Calculated properties

When Sc2Pt8Bi in P4/mmm is calculated with TPSS, the density of states within about 0.4 eV of the Fermi energy is 0.448 states/eV per atom. We ran PET-OMat-S (machine-learned potential) on RuIr4Si5 in Cmmm and found that its volume per atom is 13.3 Å³ per atom. When MgHg5SeTe5 in P3m1 is calculated with r²SCAN+D3(BJ) (remark: doubtful: it includes the strain energy of another functional's geometry), the E_form is -0.37 eV/atom. When HfV3C3Si in R3m is calculated with DFT (PBEsol), the calculated band gap is 0.00 eV. When CuGaSiTe4 in I-4 (on the lattice of CuInSiTe4) is calculated with DFT (PBEsol), the Debye temperature from elastic constants is 196.6 K. When PrFe2C2 in I4/mmm is calculated with WC, the density of states within about 0.2 eV of the Fermi energy is 1.607 states/eV per atom, the electron spin polarization in an energy window around EF is 75.78 % and the largest atomic spin magnetic moment is 1.838 Bohr magnetons. When Mg4BC in P3m1 is calculated with DFT (PBEsol), the volume per atom is 14.7 Å³ per atom. We ran DFT (PBEsol) on Mg2Sc2Pd3Pt9 in I4/mmm and found that its E_form is -0.78 eV/atom. We ran DFT (PBEsol) on NbCoCu4 in F-43m (+1.5% biaxial strain in the (001) plane) and found that its total energy per atom referenced to zero strain is 5.524 meV atom⁻¹ and its average in-plane stress (tensile positive) is 4.745 GPa. We ran PBEsol+DMFT on FeGeO2 in Cm and found that its long-time d-shell moment in the paramagnet (maximum over sites) is 3.771 Bohr magnetons and its largest equal-time local magnetic moment of any d shell is 3.815 Bohr magnetons. When MoReS3Se in P3m1 (at 2 GPa) is calculated with rev-vdW-DF2, the a is 3.206 Å, the unit-cell parameter c is 11.97 Å, the ρ_calc is 7.127 g cm⁻³, the mean nearest-neighbor separation is 2.422 Å, the shortest Se–X distance (X in the first shell) is 2.529 Å and the distance from selenium to the furthest atom in its first coordination sphere is 2.529 Å. We ran HSE12s+SOC on SbS2H in R3m and found that its density of states within about 0.2 eV of the Fermi energy is 0.558 states/eV per atom and its ⟨vF⟩ is 4.798 10⁵ m/s.